Ti4NbW3Cu4 in P-1, triclinic, at p = 2.5 GPa; PBEsol; atomic volume: 14.3 Å³/atom
CrZr2NbN4 in I-4m2, tetragonal, ferromagnetically ordered; RPA@PBEsol (remark: doubtful: it includes the strain energy of another functional's geometry); formation energy: -1.26 eV/atom
2H-LiTaS2 in P63/mmc; PBEsol (remark: without LO-TO splitting); maximum zone-center phonon frequency (no LO-TO splitting): 467 1/cm
KSrP in P4/nmm, tetragonal; PBEsol; lowest Γ-point phonon frequency excluding acoustic modes (imaginary reported as negative): 14.65 1/cm; onset of the high-absorption region (α ≥ 10/μm): 2.009 eV; reflectivity R(λ = 589 nm): 29.28 %; real refractive index (589 nm): 3.249; k at 589 nm: 0.568; real refractive index (193 nm): 0.893